{"formula": "the 180° domain wall on (010) in polar orthorhombic (Pca21) ZrO2", "case": "with the tetragonal pattern reversed and the polar layers in register, which is locally Pbca, strained across the polar axis by 0% along a and -1.5% along b", "xc": "DFT-PBEsol", "remark": "not checked against measurements; the top may be too high, as the path runs back on itself; a lower form on the path isn't counted", "barrier for the whole wall to move one step (with oxygen crossing the cation plane) [mJ/m²]": 161.7}
{"formula": "180° DW on (110) in tetragonal BaTiO3", "case": "at -0.5% biaxial strain across the polar axis", "xc": "LDA on r²SCAN+rVV10 geometries", "remark": "not checked against measurements; the cell's two walls may interact; may not be converged with the cell's length", "barrier for the whole wall to move one step [mJ/m²]": 31.2}
{"formula": "180° DW on (110) in tetragonal KNbO3", "case": "at -2% biaxial strain across the polar axis", "xc": "HSE06 on r²SCAN+rVV10 geometries", "remark": "not checked against measurements; the path didn't fully converge; may not be converged with the cell's length", "barrier for the whole wall to move one step [mJ/m²]": 142.8}
{"formula": "the 180° domain wall on (100) in polar orthorhombic (Pca21) HfO2", "case": "with the tetragonal pattern kept and the polar layers shifted by half a cell, strained across the polar axis by 0% along a and +1.5% along b", "xc": "HSE06 on r²SCAN+rVV10 geometries", "remark": "not checked against measurements; no true barrier, as the top lies below an end in this method", "barrier for the whole wall to move one step (with oxygen staying in its cation tetrahedron) [mJ/m²]": -16.0}
{"formula": "180° DW on (110) in tetragonal PbTiO3", "xc": "LDA on r²SCAN+rVV10 geometries", "remark": "not checked against measurements; may not be converged with the cell's length", "barrier for the whole wall to move one step [mJ/m²]": 126.7}
{"formula": "the 180° domain wall on (10-10) in wurtzite BN", "case": "the zigzag inversion boundary IDB*, at -2% biaxial strain across the polar axis", "xc": "HSE06 on r²SCAN+rVV10 geometries", "remark": "not checked against measurements; the path didn't fully converge", "barrier for the whole wall to move one step [mJ/m²]": 1771.5}